DFT results

Compound & System & Functional & Remark & Result \\
\hline
a-SiO$_{2}$ with a Si-CH$_{3}$ coverage of 4.1 nm⁻² & tetrakis(ethylmethylamido)hafnium adsorbed, 1.45 nm² cell, gas at 10 Pa & transition-state theory on r2SCAN+rVV10 & not checked against measurements; one patch of a glass that a learned potential made; the slab may have a lower form & log10 of the equilibrium fractional coverage by the intact molecule, ignoring reactions (250 °C) -8.0 \\
bare Mo(110) & reaction Mo(MeCp)(CO)2(NO) → O* + C8H7MoNO2* (Mo(MeCp)(CO)2(NO) = dicarbonyl(methylcyclopentadienyl)(nitrosyl)molybdenum) at a full inhibitor layer of aniline (bound by aniline → C6H6N* + ½ H2; 2.6 per nm²), 1.54 nm² cell, gas at 10 Pa & transition-state theory on r2SCAN+rVV10 & not checked against measurements; other bonds change too; the inhibitors move aside, over an unknown barrier; with estimated vibrations & Arrhenius activation energy of the reaction from the adsorbed state (250 °C) 0.18 eV; log10 of the prefactor of the reaction from the adsorbed state in s⁻¹ (250 °C) 9.6; log10 of the rate constant of the reaction from the adsorbed state in s⁻¹ (250 °C) 7.9; log10 of the forward rate per site in s⁻¹, ignoring the reverse reaction (250 °C) 0.2 \\
m-ZrO$_{2}$($\bar{1}$11) hydroxylated with 4.5 bridging OH nm⁻² & reaction C2H5O* + H2O → EtOH + OH* at a full inhibitor layer of ethanol (bound by EtOH + OH* → C2H5O* + H2O; 4.5 per nm²), 1.33 nm² cell & r2SCAN+rVV10 & this method missed its lab check on layers' densities and losses; other bonds change too & reaction energy (from the separated reactants to the separated products) 0.30 eV; desorption energy of the gaseous product 0.69 eV \\
native oxide of Co metal (wurtzite CoO(0001) model, 5.7 bridging OH groups per nm²) & reaction C4H9S* + H2O → BuSH + OH* at a full inhibitor layer of butanethiol (bound by BuSH + OH* → C4H9S* + H2O; 5.7 per nm²), 1.40 nm² cell, gas at 10 Pa & transition-state theory on HSE06-D3(BJ)//r2SCAN+rVV10 & r2SCAN+rVV10 missed its lab check on layers' densities and losses; includes a rearrangement of the surface; may be too slow, as its settled product isn't used & log10 of the net rate per site in s⁻¹, ignoring competing reactions (150 °C) -11.1; log10 of the net rate per site in s⁻¹, ignoring competing reactions (250 °C) -7.7; log10 of the net rate per site in s⁻¹, ignoring competing reactions (350 °C) -5.4; log10 of the net rate per site in s⁻¹, ignoring competing reactions (450 °C) -3.8 \\
W (110), bare & MoOF4 adsorbed on a full inhibitor layer of butanethiol (bound by BuSH → C4H9S* + ½ H2; 6.1 per nm²), less one molecule per cell,, 1.48 nm² cell, gas at 10 Pa & transition-state theory on rev-vdW-DF2//r2SCAN+rVV10 & not checked against measurements; it binds more strongly between the inhibitors; the adsorbed precursor is ionized, so this holds only at about one per cell; the reference layer relaxed to a lower form; with estimated vibrations & log10 of the equilibrium fractional coverage by the intact molecule, ignoring reactions (400 °C) -2.3 \\
Ru (0001), bare & reaction Hf(MeCp)2Me2 → Hf(MeCp)2Me* + Me* (Hf(MeCp)2Me2 = dimethylbis(methylcyclopentadienyl)hafnium), 1.57 nm² cell & rev-vdW-DF2//r2SCAN+rVV10 & r2SCAN+rVV10 missed its lab check on barriers; a higher saddle may lie on the way; a lower path may exist; the adsorbed molecule has a nearly broken bond & activation barrier (from the adsorbed state) 0.33 eV \\
hydroxylated ($\bar{1}$11) surface of monoclinic HfO$_{2}$ with terminal and bridging OH coverages of 2.3 and 2.3 nm⁻², respectively & reaction O-H* + HfCl4 → O-HfCl3* + HCl at a full inhibitor layer of aniline (bound by aniline + OH* → C6H6N* + H2O; 4.6 per nm²), less one molecule per cell,, 1.31 nm² cell, gas at 10 Pa & transition-state theory on ωB97M-V//r2SCAN+rVV10 & not checked against measurements; with estimated vibrations & log10 of the net rate per site in s⁻¹, ignoring competing reactions (150 °C) -1.7; log10 of the net rate per site in s⁻¹, ignoring competing reactions (250 °C) -1.7; log10 of the net rate per site in s⁻¹, ignoring competing reactions (350 °C) -1.6 \\
Co (0001), bare & MoCl5 adsorbed on a full inhibitor layer of butylphosphonic acid (bound by BuPO3H2 → PC4H10O3* + ½ H2; 5.4 per nm²), less one molecule per cell,, 1.47 nm² cell & r2SCAN+rVV10 & not checked against measurements; it binds more strongly between the inhibitors; the adsorbed precursor is ionized, so this holds only at about one per cell & molecular adsorption energy (negative if bound) -1.49 eV \\
TiN (100), bare & reaction MoO2Cl2 → MoO2Cl* + Cl* at a full inhibitor layer of iodoethane (bound by EtI → C2H5* + I*; 1.7 per nm²), 1.78 nm² cell, gas at 10 Pa & transition-state theory on rev-vdW-DF2//r2SCAN+rVV10 & not checked against measurements; the product can fall back, so it assumes a further step that takes 1 s; with estimated vibrations & log10 of the net rate per site in s⁻¹, ignoring competing reactions (250 °C) -2.0; log10 of the net rate per site in s⁻¹, ignoring competing reactions (400 °C) -1.3; log10 of the net rate per site in s⁻¹, ignoring competing reactions (550 °C) -0.9 \\
Cu (111), bare & reaction [C4H7O2]* + HfCl4 → Cl* + [C4H7O2]HfCl3* at a full inhibitor layer of butanoic acid (bound by nPrCOOH → C4H7O2* + ½ H2; 6.1 per nm²), less one molecule per cell,, 1.48 nm² cell, gas at 10 Pa & transition-state theory on rev-vdW-DF2//r2SCAN+rVV10 & not checked against measurements; from a constrained structure, not a true saddle; the top may be a constrained point on the way into the layer; with estimated vibrations & log10 of the rate constant of the reaction from the adsorbed state in s⁻¹ (250 °C) 1.0 \\
Si$_{0.5}$Ge$_{0.5}$(100) with Si–Ge dimers each carrying OH on the Si and H on the Ge, the OH alternating sides along the row & reaction O-H* + RuO4 → O-RuO3(OH)*, 1.22 nm² cell & HSE06-D3(BJ)//r2SCAN+rVV10 & r2SCAN+rVV10 missed its lab check on barriers; a lower path may exist; a lower, reacted state exists; an electron probably moves on adsorption; one random arrangement of the alloy & activation barrier (from the adsorbed state) 0.37 eV \\
amorphous Al$_{2}$O$_{3}$ surface bearing 7.2 OH groups per nm² & reaction C7H5O2* + H* → PhCOOH at a full inhibitor layer of benzoic acid (bound by PhCOOH + OH* → C7H5O2* + H2O; 4.5 per nm²), 1.11 nm² cell & transition-state theory on optB88-vdW//r2SCAN+rVV10 & r2SCAN+rVV10 missed its lab check on layers' densities and losses; one patch of a glass that a learned potential made; the saddle may be that of another motion; the slab has a lower form & log10 of the net rate per site in s⁻¹, ignoring competing reactions (150 °C) -0.8; log10 of the net rate per site in s⁻¹, ignoring competing reactions (250 °C) 2.0; log10 of the net rate per site in s⁻¹, ignoring competing reactions (350 °C) 3.8; log10 of the net rate per site in s⁻¹, ignoring competing reactions (450 °C) 5.1 \\
a-MoO$_{3}$ with 4.1 OH/nm² (Mo native oxide model) & bis(ethylcyclopentadienyl)ruthenium adsorbed on a full inhibitor layer of bis(dimethylamino)dimethylsilane (bound by SiMe2(NMe2)2 + H* → SiC4H12N* + C2H7N; 2.0 per nm²), less one molecule per cell,, 1.46 nm² cell & transition-state theory on rev-vdW-DF2//r2SCAN+rVV10 & not checked against measurements; one patch of a glass that a learned potential made; the adsorbed precursor is ionized, so this holds only at about one per cell; with estimated vibrations & Arrhenius activation energy of molecular desorption (250 °C) 0.76 eV; log10 of the rate constant of molecular desorption in s⁻¹ (150 °C) 9.2; log10 of the rate constant of molecular desorption in s⁻¹ (250 °C) 11.0; log10 of the rate constant of molecular desorption in s⁻¹ (350 °C) 12.1 \\
NH$_{2}$- and H-passivated Si(100)-(2×1) with one of each on every dimer and the NH$_{2}$ groups lined up on a single side of the row & MoCl5 adsorbed, 1.18 nm² cell & transition-state theory on rev-vdW-DF2//r2SCAN+rVV10 & not checked against measurements; includes a rearrangement of the surface; the adsorbed molecule has a nearly broken bond & Arrhenius activation energy of molecular desorption (250 °C) 1.53 eV; log10 of the rate constant of molecular desorption in s⁻¹ (150 °C) -0.5; log10 of the rate constant of molecular desorption in s⁻¹ (250 °C) 3.1; log10 of the rate constant of molecular desorption in s⁻¹ (350 °C) 5.4; log10 of the rate constant of molecular desorption in s⁻¹ (450 °C) 7.1 \\
amorphous TiO2 with 4.1 OH per nm², carrying the product of O-H* + MoOCl4 → O-MoOCl3* + HCl & reaction MoOCl3* + H2 → MoHOCl2* + HCl, 1.46 nm² cell & rev-vdW-DF2//r2SCAN+rVV10 & not checked against measurements; an unconfirmed saddle; one patch of a glass that a learned potential made & activation barrier (from the adsorbed state) 0.75 eV; transition-state energy (relative to the separated reactants) 0.69 eV \\
amorphous WO3 with 4.1 OH per nm² (a model of tungsten's native oxide), carrying the product of MoO2(acac)2 → MoO2(acac)* + acac* & H2 adsorbed, 1.46 nm² cell & rev-vdW-DF2//r2SCAN+rVV10 & not checked against measurements; one patch of a glass that a learned potential made; the precursor's own reaction is doubtful & molecular adsorption energy (negative if bound) -0.08 eV \\
Cu$_{2}$O(100) with 5.6 bridging OH/nm² (model of native copper oxide) & reaction O-H* + MoO2(acac)2 → O-MoO2(acac)* + Hacac (MoO2(acac)2 = bis(acetylacetonato)dioxomolybdenum), 1.43 nm² cell & optB88-vdW//r2SCAN+rVV10 & r2SCAN+rVV10 missed its lab check on barriers; a lower path may exist; crowded by its periodic images; the saddle covers only part of the step & activation barrier (from the adsorbed state) 0.55 eV; transition-state energy (relative to the separated reactants) -0.95 eV \\
hydroxylated (0001) face of hexagonal wurtzite ZnO with OH in bridging positions at 5.6 groups per nm² & tricarbonyl(trimethylenemethane)ruthenium adsorbed on a full inhibitor layer of (dimethylamino)trimethylsilane (bound by SiMe3(NMe2) + H* → SiC3H9* + C2H7N; 2.8 per nm²), less one molecule per cell,, 1.44 nm² cell & HSE06-D3(BJ)//r2SCAN+rVV10 & not checked against measurements; the polar slab has an unscreened field & molecular adsorption energy (negative if bound) -0.86 eV \\
model ruthenium native oxide, disordered RuO$_{2}$ on Ru(0001), OH density 3.8 per nm² & reaction C2H3O2* → CH3* + CO2 at a full inhibitor layer of acetic acid (bound by AcOH + OH* → C2H3O2* + H2O; 3.8 per nm²), 1.57 nm² cell & RPBE//r2SCAN+rVV10 & r2SCAN+rVV10 missed its lab check on layers' densities and losses; its electronic state is in doubt; one patch of a glass that a learned potential made & reaction energy (to the adsorbed products) 0.59 eV; reaction energy (to the separated products) 0.42 eV; desorption energy of the gaseous product -0.18 eV \\
amorphous InGaZnO$_{4}$ surface bearing 6.9 OH groups per nm² & reaction [C6H5N]H* + Ru(EtCp)2 → [C6H5N]Ru(EtCp)* + EtCpH (Ru(EtCp)2 = bis(ethylcyclopentadienyl)ruthenium) at a full inhibitor layer of aniline (bound by aniline + OH* → C6H6N* + H2O; 4.3 per nm²), less one molecule per cell,, 1.16 nm² cell & r2SCAN+rVV10 & one patch of a glass that a learned potential made; the slab has a lower form & reacting H-C distance at the transition state 1.38 Å; reacting Ru-N distance at the transition state 2.24 Å; reacting N-H distance at the transition state 1.28 Å; reacting Ru-C distance at the transition state (shortest of 5) 2.14 Å; reacting Ru-C distance at the transition state (longest of 5) 2.76 Å \\
H/4H-SiC(0001) (one H on every first-layer Si) & (1-ethyl-1,4-cyclohexadiene)(ethylbenzene)ruthenium adsorbed, 0.98 nm² cell & transition-state theory on HSE06-D3(BJ)//r2SCAN+rVV10 & not checked against measurements; crowded by its periodic images; on the hexagonally stacked one of this polytype's two terraces & Arrhenius activation energy of molecular desorption (250 °C) 0.83 eV; log10 of the rate constant of molecular desorption in s⁻¹ (150 °C) 7.9; log10 of the rate constant of molecular desorption in s⁻¹ (250 °C) 9.8; log10 of the rate constant of molecular desorption in s⁻¹ (350 °C) 11.1; log10 of the rate constant of molecular desorption in s⁻¹ (450 °C) 12.0 \\
H-terminated Ge(100)-(2×1), one H per surface dimer atom & reaction Ge-H* + SiCl4 → Ge-Cl* + SiHCl3, 1.28 nm² cell & rev-vdW-DF2//r2SCAN+rVV10 & not checked against measurements & reaction energy (from the separated reactants to the adsorbed products) -0.25 eV; reaction energy (from the separated reactants to the separated products) -0.01 eV; desorption energy of the gaseous product 0.24 eV \\